TiSi₂, (010)-oriented film, about 10 Å thick, with Al for the outermost Si by PBE → workfunction 4.4 eV